single H₂O molecule on a suspended graphene membrane with a nanopore left by one missing six-membered ring and 6 nitrogen atoms replacing the rim carbons, dissociated and chemisorbed; r²SCAN+rVV10 (remark: one such state, which may not be the lowest); largest shift in position of a sheet atom 0.07 Å